When Mo6TmSe8 [R-3, rhombohedral] is calculated with r²SCAN, the unscreened Drude plasma frequency ħω_p is 1.27 eV, the smallest principal Drude plasma energy ħω_p is 0.83 eV, the lowest volume plasmon energy Ep is 21.40 eV, the solar absorptance αs (opaque) is 60 %, the visible light transmittance of a 10 nm film is 26 % and the width of the hyperbolic region is 0.00 eV. When Ni2O4B [Pnma, orthorhombic] is calculated with r²SCAN+U, the bandgap pressure coefficient αP is -0.3 meV/GPa, the computed change in band gap per unit volumetric strain is 0.05 eV, the computed derivative of the smallest direct gap with respect to ln V is -0.19 eV, the normalized volume derivative of the magnetic moment, (V/M)(dM/dV) is 0.53 and the bulk modulus of elasticity is 168 GPa. We ran r²SCAN on La5Pt [Cm] and found that its normalized volume derivative of the magnetic moment, (V/M)(dM/dV) is 1.95 and its bulk modulus of elasticity is 21.3 GPa. We ran r²SCAN+U+rVV10 on Fr2CrI6 [Fm-3m] and found that its nearest-neighbour Cr–I distance is 2.75 angstrom and its nearest-neighbour Fr–I distance is 4.04 angstrom. We ran r²SCAN on IrMnP [Pnma, orthorhombic] and found that its nearest-neighbour Ir–P distance is 2.30 angstrom and its nearest-neighbour Mn–P distance is 2.50 angstrom. When CrGeTe3 (chromium germanium telluride) [Cmc2_1, orthorhombic] is calculated with r²SCAN+rVV10, the nearest-neighbour Ge–Te distance is 2.70 angstrom and the nearest-neighbour Cr–Te distance is 2.72 angstrom. When Sc4CoPt3 [I4/mmm] is calculated with r²SCAN, the ΔHf is -1.08 eV/atom. When YNd2Li3Se6 [C2/m, monoclinic] is calculated with r²SCAN (remark: 4f levels left out), the energy above the convex hull is 2 meV/atom and the D_calc is 4.94 g/cm3.